crystal, space group, case, functional, remark, result
Au2In3(0001) surface, No. 194, 19.9 Å film, vdW-DF, doubtful: it includes the strain energy of another functional's geometry, surface energy 0.58 J/m²
PdNiCu2(11-20) surface, No. 166, 7.8 Å film, PBEsol, -, density of states within about 0.2 eV of the Fermi level 0.985 states/eV per atom; spin polarisation near the Fermi level -43.54 %; largest spin moment on one atom 0.529 μB
Rh2Cu5, No. 2, "V_Cu⁰ (next to 9 Cu and 3 Rh), 28-atom cell", r2SCAN, -, mean outward shift of the defect site's first shell of neighbours -0.022 Å; largest shift of a host atom 0.055 Å
LaRuIn5, No. 123, "V_In⁰ (12-fold site), 28-atom cell", HSE06, -, density of states within about 0.4 eV of the Fermi level 0.451 states/eV per atom
Co3LiGa2, No. 123, -, r2SCAN, doubtful, volume 11.5 Å³ per atom
IrBiO4, P21/c, "(001) surface, 3.7 Å film", r2SCAN, -, mean distance to the nearest neighbour 1.906 Å; distance between the film's outermost nuclei 3.339 Å; shortest distance between two atoms 1.797 Å
TiIrPt(11-20) surface, No. 194, 8.7 Å film, r2SCAN+D3(BJ)-ATM+SOC, -, density of states within about 0.2 eV of the Fermi level 0.614 states/eV per atom
Ba2MgB2O6, No. 166, -, HSE06, -, theoretical widest gap near the Fermi level 6.553 eV; theoretical gap between filled and empty levels 6.553 eV
trirutile-type magnesium tantalate, -, "Zr_Ta, 1 in 8", PBEsol, -, substitution energy 1.05 eV
Na4CdAs2, No. 166, "Sn_As, 1 in 14", TASK, -, net spin moment of the cell 1 μB; largest spin moment on one atom 0.298 μB
Sr2ZnTeO6, No. 12, "Ag_Zn, 1 in 4", r2SCAN+rVV10, -, substitution energy 4.10 eV
Co3Ga4(0001) surface, No. 166, 6.4 Å film, v2-sregTM, -, density of states within about 0.2 eV of the Fermi level 0.640 states/eV per atom